DFT results

formula  case  functional  remark  result
elementary step CH2CH(O)CCH* + * → CHCCH(CH)O* + H* on Ir(100)  -  harmonic transition-state theory on rev-vdW-DF2  this method missed its lab check on barriers  log₁₀ of the forward rate constant k_f (s⁻¹) at 200 °C 10.0; log₁₀ of the forward rate constant k_f (s⁻¹) at 300 °C 10.6; log₁₀ of the forward rate constant k_f (s⁻¹) at 400 °C 11.0; log10 k_b (s⁻¹ per site, unit coverages) at 300 °C 7.3
reaction Ru(CH3)Cp(CO)2* → Ru(CH2)Cp(CO)2* + H* on Ru(0001) precovered with 7.5 NH per nm²  simulation cell of 1.59 nm² in the surface plane  harmonic transition-state theory on RPBE//rev-vdW-DF2  the layer has a lower arrangement that the search missed; may be too fast, as any rise to the separated fragments isn't counted; the reactant is unbound in this method, so this means little  log₁₀ of the forward rate constant k_f (s⁻¹) at 200 °C 1.3; log₁₀ of the forward rate constant k_f (s⁻¹) at 300 °C 3.2; log₁₀ of the forward rate constant k_f (s⁻¹) at 400 °C 4.6
surface reaction MoO2Br2_ads → MoOBr2_ads + O_ads on Mo(110) with 10.7 × 10¹⁴ cm⁻² of preadsorbed CO  simulation cell of 1.12 nm² in the surface plane  harmonic transition-state theory on r2SCAN+rVV10//rev-vdW-DF2  the same calculation in rev-vdW-DF2 missed its lab check on clean surfaces' barriers; it may split as it lands; the saddle has no imaginary mode on a rigid slab; may be too fast, as any rise to the separated fragments isn't counted; further bonds break past the saddle  log₁₀ of the forward rate constant k_f (s⁻¹) at 200 °C 4.3; log₁₀ of the forward rate constant k_f (s⁻¹) at 300 °C 5.6; log₁₀ of the forward rate constant k_f (s⁻¹) at 400 °C 6.6
surface reaction NH_ads + O_ads → OH_ads + N_ads on Rh(100)  -  harmonic transition-state theory on optB88-vdW//rev-vdW-DF2  the same calculation in rev-vdW-DF2 missed its lab check on barriers  log₁₀(k_1/s⁻¹), forward step, per site with θ = 1 for each adsorbed reactant, T = 200 °C 1.9; log₁₀(k_1/s⁻¹), forward step, per site with θ = 1 for each adsorbed reactant, T = 300 °C 3.7; log₁₀(k_1/s⁻¹), forward step, per site with θ = 1 for each adsorbed reactant, T = 400 °C 5.0; log10 k_b (s⁻¹ per site, unit coverages) at 300 °C 5.0
Ni(tmeda)Cl2* + AlI2* → Ni(tmeda)Cl* + AlClI2* on Al-terminated NiAl(100)  tmeda: tetramethylethylenediamine  harmonic transition-state theory on RPBE//rev-vdW-DF2  an adsorbate has partly split; the barrier may be far too high, as the path may not begin at the reactant's lowest pose; only an estimate, as no saddle converged; further bonds break past the saddle  log₁₀(k_1/s⁻¹), forward step, per site with θ = 1 for each adsorbed reactant, T = 200 °C 6.0; log₁₀(k_1/s⁻¹), forward step, per site with θ = 1 for each adsorbed reactant, T = 300 °C 7.3; log₁₀(k_1/s⁻¹), forward step, per site with θ = 1 for each adsorbed reactant, T = 400 °C 8.2